First-principles data

According to PBEsol on HSE06 geometries, interstitial W in monoclinic HfO2 (space group P21/c) (charge -1, spin 1/2, about C1 symmetry) has a total spin population on the Hf atoms of 0.10 electrons, a total spin population on the O atoms of 0.29 electrons and a total spin population on the W atoms of 0.61 electrons.